First-principles data

Task: estimate the WC result for orthorhombic CHf2NZr2 (Cmmm, #65).
Answer: electronic density of states near the Fermi level (within about 0.2 eV) 0.561 states/eV per atom

Task: estimate the rVV10 result for trigonal ordered Hf0.5Ti0.5SeTe (P3m1, #156).
Answer: electronic density of states near the Fermi level (within about 0.2 eV) 0.354 states/eV per atom

Q: What does AM05 give for tetragonal Ga6MgTi (P4/mmm, #123)?
A: The electronic density of states near the Fermi level (within about 0.2 eV) is 0.393 states/eV per atom.

Q: What does optPBE-vdW give for tetragonal ordered Cd0.5Zn0.5GeBi2 (I-4, #82)?
A: The electronic density of states near the Fermi level (within about 0.2 eV) is 0.164 states/eV per atom.

Task: estimate the r2SCAN result for L21 Co2FeGe (-1.2% [110] uniaxial strain).
Answer: electronic density of states near the Fermi level (within about 0.2 eV) 0.154 states/eV per atom, ⟨vF⟩ 9.805 10⁵ m/s, spin polarisation of the electronic states near the Fermi level 95.36 %, max. atomic spin moment ms 3.140 μ_B, strain energy 1.337 meV/atom and σ_uniaxial (tensile > 0) -3.208 GPa

Task: estimate the PBEsol result for tetragonal CSnSr (P4/nmm, #129).
Answer: electronic density of states near the Fermi level (within about 0.2 eV) 0.354 states/eV per atom, GH 37.13 GPa, Hill Young's modulus EH 90.36 GPa, elastic stiffness constant C11 94.03 GPa, elastic stiffness constant C12 27.91 GPa and elastic stiffness constant C13 26.64 GPa

Q: What does LDA give for WC-type NNb (P-6m2, #187) (at p = 5 GPa)?
A: The electronic density of states near the Fermi level (within about 0.2 eV) is 0.128 states/eV per atom.

Q: What does PBEsol give for tetragonal AsGeRu2Sr (I4mm, #107)?
A: The electronic density of states near the Fermi level (within about 0.2 eV) is 0.506 states/eV per atom, the GH is 62.42 GPa, the Hill Young's modulus EH is 154.5 GPa, the elastic stiffness constant C11 is 205.8 GPa, the elastic stiffness constant C12 is 80.56 GPa and the elastic stiffness constant C13 is 58.18 GPa.

Q: What does LDA (VWN) give for Rh2Cu3 (R-3m)?
A: The electronic density of states near the Fermi level (within about 0.2 eV) is 1.461 states/eV per atom, the spin polarisation of the electronic states near the Fermi level is -19.04 % and the max. atomic spin moment ms is 0.438 μ_B.

Q: What does r²SCAN+SOC give for Sr2PtRh3 (R-3m)?
A: The electronic density of states near the Fermi level (within about 0.2 eV) is 0.826 states/eV per atom.

Q: What does TM give for tetragonal ordered Cd0.5Zn0.5PbSb2 (I-4, #82)?
A: The electronic density of states near the Fermi level (within about 0.2 eV) is 0.118 states/eV per atom.

Task: estimate the HSEsol result for tetragonal CaGeZn (P4/nmm, #129) (at the lattice parameters of CaZnSn).
Answer: electronic density of states near the Fermi level (within about 0.2 eV) 0.147 states/eV per atom

Q: What does LDA give for trigonal HfSeTe (P3m1, #156) (+2% biaxial strain parallel to (0001))?
A: The electronic density of states near the Fermi level (within about 0.2 eV) is 0.225 states/eV per atom, the ⟨vF⟩ is 3.831 10⁵ m/s and the average in-plane stress (σxx + σyy)/2 (tensile > 0) is 1.978 GPa.

Q: What does r²SCAN+rVV10 give for trigonal Au2CrO2 (P-3m1, #164) (at the lattice parameters of Ag2CrO2) (remark: doubtful)?
A: The electronic density of states near the Fermi level (within about 0.2 eV) is 0.351 states/eV per atom.

Task: estimate the BEEF-vdW result for tetragonal HfMgPt2Sr (I-4m2, #119).
Answer: electronic density of states near the Fermi level (within about 0.2 eV) 0.610 states/eV per atom

Task: estimate the HSE12s result for 3R-NbSe2 (-1.5% [11-20] uniaxial strain).
Answer: electronic density of states near the Fermi level (within about 0.2 eV) 0.757 states/eV per atom and ⟨vF⟩ 2.810 10⁵ m/s

Q: What does vdW-DF-cx give for tetragonal CaIr2PbSi (I4mm, #107) (at the lattice parameters of CaIr2SiGe)?
A: The electronic density of states near the Fermi level (within about 0.2 eV) is 0.270 states/eV per atom.

Q: What does optB86b-vdW give for Mn2SiSe4 (Cmmm)?
A: The electronic density of states near the Fermi level (within about 0.2 eV) is 0.252 states/eV per atom and the max. atomic spin moment ms is 4.012 μ_B.

Task: estimate the r2SCAN result for tetragonal ordered HfZn0.5Cd0.5 (P4/mmm, #123) (remark: doubtful: the average over energy may be far from the value at the Fermi level itself, and can even change the other way).
Answer: electronic density of states near the Fermi level (within about 0.2 eV) 0.750 states/eV per atom

Q: What does LDA (VWN) give for tetragonal NiRhRu (I4mm, #107)?
A: The electronic density of states near the Fermi level (within about 0.2 eV) is 1.371 states/eV per atom and the ⟨vF⟩ is 3.408 10⁵ m/s.

Q: What does r2SCAN give for tetragonal LiRh2Zr (P4/mmm, #123) (strained +1.2% in shear between [110] and [001])?
A: The electronic density of states near the Fermi level (within about 0.2 eV) is 0.434 states/eV per atom, the ⟨vF⟩ is 5.329 10⁵ m/s, the strain energy is 0.441 meV/atom and the stress in shear is 0.792 GPa.

Q: What does optB88-vdW give for cubic GeIr (P213, #198)?
A: The electronic density of states near the Fermi level (within about 0.2 eV) is 0.231 states/eV per atom.

Task: estimate the HISS result for tetragonal CuPtZn (I4mm, #107).
Answer: electronic density of states near the Fermi level (within about 0.2 eV) 0.182 states/eV per atom and ⟨vF⟩ 12.10 10⁵ m/s

Q: What does r²SCAN+rVV10 give for trigonal HfSe2Te2V (P-3m1, #164)?
A: The electronic density of states near the Fermi level (within about 0.2 eV) is 0.565 states/eV per atom, the spin polarisation of the electronic states near the Fermi level is 70.32 % and the max. atomic spin moment ms is 1.656 μ_B.

Q: What does TM give for trigonal AgIn3Ni (P3m1, #156)?
A: The electronic density of states near the Fermi level (within about 0.2 eV) is 0.229 states/eV per atom.

Task: estimate the PBEsol result for WIr3 (Pm-3m).
Answer: electronic density of states near the Fermi level (within about 0.2 eV) 0.691 states/eV per atom, ⟨vF⟩ 4.674 10⁵ m/s, isotropically averaged Drude plasma energy 5.890 eV and product of resistivity and electron mean free path, averaged over directions 8.187 10⁻¹⁶ Ω m²

Q: What does r²SCAN+SOC give for face-centered cubic Pt (+1% biaxial strain parallel to (110), zero out-of-plane strain)?
A: The electronic density of states near the Fermi level (within about 0.2 eV) is 1.621 states/eV per atom, the ⟨vF⟩ is 4.005 10⁵ m/s, the isotropically averaged Drude plasma energy is 7.384 eV, the product of resistivity and electron mean free path, averaged over directions is 4.470 10⁻¹⁶ Ω m², the strain energy is 5.272 meV/atom and the average in-plane stress (σxx + σyy)/2 (tensile > 0) is 5.392 GPa.
In the lab, unstrained Pt (Fm-3m) shows a plasma energy of 6.6 eV (300 K, infrared Drude fit).

Task: estimate the HSE06 result for orthorhombic AlTa (Cmmm, #65).
Answer: electronic density of states near the Fermi level (within about 0.2 eV) 0.296 states/eV per atom and ⟨vF⟩ 6.162 10⁵ m/s

Task: estimate the r2SCAN result for C54 Ge2Ti (-0.5% biaxial strain parallel to (001)).
Answer: electronic density of states near the Fermi level (within about 0.2 eV) 0.336 states/eV per atom, strain energy 0.602 meV/atom and average in-plane stress (σxx + σyy)/2 (tensile > 0) -1.132 GPa

Q: What does rVV10 give for rhombohedral CNVZr (R3m, #160)?
A: The electronic density of states near the Fermi level (within about 0.2 eV) is 0.487 states/eV per atom and the ⟨vF⟩ is 3.702 10⁵ m/s.

Q: What does vdW-DF-C09 give for tetragonal Ag3Sc2Zr (P4/mmm, #123)?
A: The electronic density of states near the Fermi level (within about 0.2 eV) is 1.064 states/eV per atom.

Task: estimate the LDA result for cubic Ba2IrO6Zn (Fm-3m, #225) (-2% biaxial strain parallel to (001)) (remark: not the ground state).
Answer: electronic density of states near the Fermi level (within about 0.2 eV) 0.705 states/eV per atom, spin polarisation of the electronic states near the Fermi level 17.35 % and max. atomic spin moment ms 0.800 μ_B